| crystal | case | theory | remark | result |
|---|---|---|---|---|
| pristine TiN (100) facet | surface Ti atom (bonded to 5 N, and to Si of the adsorbate; 0.1 Å below the adsorbate-free surface's top heavy atom) beside reacted SiCl4 (split into Cl3Si (on Ti) and Cl (on Ti)), areal coverage of 0.86 per square nanometer | RPBE ΔSCF on r2SCAN+rVV10 geometries | its lab check passed, but had no case like this; other products may be lower | Ti 2p3/2 BE shift from the substrate signal 0.00 eV |
| bare TiSi2 (001) substrate (C54 phase) | surface Ti atom (bonded to 7 Si, and to Ga of the adsorbate; level with the adsorbate-free surface's top heavy atom) beside reacted GaEt3 (split into C4H10Ga (on Si and Ti) and C2H5 (on Si and Ti)), areal coverage of 0.64 per square nanometer | r2SCAN ΔSCF on r2SCAN+rVV10 geometries | its lab check passed, but had no case like this; the thin slab distorts; the surface is metastable, as it has a lower form; other products may be lower | Ti 2p3/2 BE shift from the substrate signal 0.61 eV; Ti 2p3/2 CLS in the initial-state approximation, relative to the substrate peak 1.03 eV; final-state component of the Ti 2p3/2 CLS (referenced to the substrate line) -0.42 eV |
| clean anatase TiO2(101) | surface Ti atom (bonded to 7 O; 1.4 Å below the adsorbate-free surface's top heavy atom) beside reacted F2 (split into 2 × F (on Ti)), areal coverage of 0.86 per square nanometer | HSE06 ΔSCF on r2SCAN+rVV10 geometries | its lab check passed, but had no case like this; other products may be lower; less sure for a transition metal in a compound | Ti 2p3/2 BE shift from the substrate signal 0.09 eV |